Calculated properties

rSCAN gives InCrCN (P4/mmm) a calculated energy band gap of 0.00 eV. GGA-PBE predicts that Cu₂ZnHfSe₄ (I4̄2m) has a minimum optical phonon frequency ω_min at the Γ point (imaginary modes negative) of 37.53 cm-1.